{"formula": "amorphous Ge30Sb15Se37Te18", "xc": "r²SCAN+rVV10", "remark": "a learned potential made the glass", "electronic dielectric constant": 13.1, "static dielectric constant": 27.4}
{"formula": "a-SiO₂-ZnO-P₂O₅ (36 mol% ZnO and 5.8 mol% P₂O₅, balance SiO₂)", "xc": "r²SCAN+rVV10", "remark": "a learned potential made the glass", "density [g/cm³]": 3.002, "Young's modulus [GPa]": 56.890, "mean coordination of the cations": 3.986, "mean bond length [Å]": 1.730, "formation energy [eV/atom]": -2.535}
{"formula": "a-Zn₀.₇₈Ga₀.₂₂O₁.₁₁", "xc": "r²SCAN+rVV10", "remark": "a learned potential made the glass", "harmonic heat capacity (500 K) [J/(g K)]": 0.569, "harmonic heat capacity (600 K) [J/(g K)]": 0.585}
{"formula": "a-Sc₀.₄O₀.₆", "case": "carbon on the scandium site (C_{Sc})", "xc": "HSE06", "remark": "this method failed its lab check; a learned potential made the glass", "standard deviation over sites of the transition level above valence band (+1/0) [eV]": 0.22, "standard deviation over sites of the transition level above valence band (0/-1) [eV]": 0.53, "standard deviation over sites of the transition level above valence band (+1/-1) [eV]": 0.29}